{"formula": "monoclinic CaNbO3(OH)", "sg": "P21, #4", "xc": "r²SCAN", "volume per atom [Å^3/atom]": 12}